CrNb2Te6 (C2/m, #12) was studied in r2SCAN+rVV10, where its nearest neighbours (Cr–Te) equals 2.71 Å and its nearest neighbours (Nb–Te) equals 2.78 Å.

Within r2SCAN+rVV10, Na2PbHgCl6 (R3, #146) is found to have a nearest neighbours (Hg–Cl) of 2.63 Å, a nearest neighbours (Na–Cl) of 2.71 Å and a nearest neighbours (Pb–Cl) of 2.82 Å.

Within r2SCAN+rVV10, Ba4PdPt (C2/c, #15) is found to have a nearest neighbours (Ba–Pt) of 3.04 Å and a nearest neighbours (Ba–Pd) of 3.07 Å.

La2Mg4CuAu (Amm2, #38) was studied in r²SCAN, where its nearest neighbours (Mg–Cu) equals 2.74 Å, its nearest neighbours (Mg–Au) equals 2.79 Å, its nearest neighbours (La–Cu) equals 2.97 Å and its nearest neighbours (La–Au) equals 3.01 Å.

Cs5Tl2Br12 (P-1) was studied in r2SCAN+rVV10, where its nearest neighbours (Tl–Br) equals 2.58 Å, its nearest neighbours (Br–Br) equals 2.87 Å and its nearest neighbours (Cs–Br) equals 3.51 Å.

Pd5SiSb (P4/mmm) was studied in r²SCAN, where its nearest neighbours (Pd–Si) equals 2.44 Å and its nearest neighbours (Pd–Sb) equals 2.81 Å.

TiCoAl5 (P4/mmm, #123) was studied in r²SCAN, where its nearest neighbours (Co–Al) equals 2.40 Å, its nearest neighbours (Al–Al) equals 2.60 Å and its nearest neighbours (Ti–Al) equals 2.80 Å.

Ba2Au2BiAs (P-6m2, #187) was studied in r2SCAN+rVV10, where its nearest neighbours (Au–As) equals 2.74 Å, its nearest neighbours (Au–Bi) equals 2.74 Å and its nearest neighbours (Ba–Au) equals 3.49 Å.

Within r²SCAN, MoMnGaN (P-3m1) is found to have a nearest neighbours (Mn–N) of 2.01 Å, a nearest neighbours (Mo–N) of 2.16 Å and a nearest neighbours (Mn–Ga) of 2.69 Å.

Within r2SCAN+rVV10, CaSn2Te4 (Cmcm, #63) is found to have a nearest neighbours (Sn–Te) of 2.88 Å, a nearest neighbours (Te–Te) of 3.00 Å and a nearest neighbours (Ca–Te) of 3.09 Å.

Rb2GaBS4 (Fddd, #70) was studied in r2SCAN+rVV10, where its nearest neighbours (B–S) equals 1.97 Å, its nearest neighbours (Ga–S) equals 2.26 Å and its nearest neighbours (Rb–S) equals 3.38 Å.

CaSn2Sb (P4/mmm, #123) was studied in r2SCAN+rVV10, where its nearest neighbours (Ca–Sb) equals 3.24 Å and its nearest neighbours (Sn–Sn) equals 3.24 Å.